DFT results

[PBEsol] a single Ge adatom on Si(100)-(2×1), with one H on each dimer atom (remark: the same calculation in r2SCAN+rVV10 missed its lab check on barriers): hopping barrier along the easiest diffusion direction = 0.914 eV, hopping diffusion barrier E_hop along the next-easiest direction after the easiest = 0.985 eV
[r²SCAN] β-silicon carbide, point defect W_Si, total magnetic moment 1 μB for q = +1 and 2 μB for q = 0 (remark: such values missed their lab check): emission bandwidth at 0 K for hole capture by a center of charge 0 = 0.38 eV